First-principles data

Crystal  Symmetry  Case  Method  Calculated E_g^dir [eV]
ZrSnSSe3  Pm  -  MS0  1.264
LiNbO2  R3m, rhombohedral  (11-20) facet, 8.7 Å film  HISS+SOC  1.214